crystal, case, method, remark, bond distance R(C–H) [Å]
surface-hydroxylated (0001) α-Al2O3 (areal density of bridging OH = 15.3 nm⁻²), "C atom (in C4H10AlO; bonded to 3 H and Al) of the adsorbed product of the step O-H* + AlMe2(OiPr) → O-AlMe(OiPr)* + CH4, areal coverage of 0.73 per square nanometer", r2SCAN+rVV10, the product may have lower forms, 1.10